Calculated properties

formula & symmetry & method & result \\
\hline
Sn$_{3}$InZr$_{12}$ & P4/mmm, tetragonal & r²SCAN & interband ε2 (3 eV) 14; interband ε2 (5 eV) 8.6 \\
Fe$_{2}$Ac$_{3}$LiO$_{9}$ & P$\bar{3}$m1, trigonal & r²SCAN+U & site moments (Fe) 3.38 μB \\